CaI2·2H2O (space group C2/m) by DD-r2SCANH with spin-orbit coupling -> excess of the least direct gap over the band gap by DD-r2SCANH 0.00 eV
LaBN2 (space group P-1) by DD-r2SCANH with spin-orbit coupling -> excess of the least direct gap over the band gap by DD-r2SCANH 0.23 eV
thortveitite (Sc2Si2O7) (space group C2/m, no. 12) by DD-r2SCANH -> excess of the least direct gap over the band gap by DD-r2SCANH 0.20 eV
tetragonal AgAlTe2 (space group I-42d, no. 122) by DD-r2SCANH with spin-orbit coupling -> excess of the least direct gap over the band gap by DD-r2SCANH 0.00 eV
Mg3MoO6 (space group R-3) by DD-r2SCANH with spin-orbit coupling -> excess of the least direct gap over the band gap by DD-r2SCANH 0.12 eV
orthorhombic InB3O6 (space group Ibam, no. 72) by DD-r2SCANH with spin-orbit coupling -> excess of the least direct gap over the band gap by DD-r2SCANH 0.43 eV
monoclinic NaCa2IO6 (space group P21/c, no. 14) by DD-r2SCANH with spin-orbit coupling -> excess of the least direct gap over the band gap by DD-r2SCANH 0.14 eV
Ag2InGaS4 (space group I-4) by DD-r2SCANH with spin-orbit coupling -> excess of the least direct gap over the band gap by DD-r2SCANH 0.00 eV
orthorhombic CaLaI5 (space group Cmcm, no. 63) by DD-r2SCANH with spin-orbit coupling -> excess of the least direct gap over the band gap by DD-r2SCANH 0.18 eV